a-InGaO (In:Ga = 1:2), O atom (bonded to 3 Ga at 1.86 to 1.96 Å), defect-free, quenched sample 8
functional: HSE06 on r²SCAN geometries
remark: such values missed their lab check; a learned potential made the glass
¹⁷O quadrupole coupling constant (C_Q): 4.17 MHz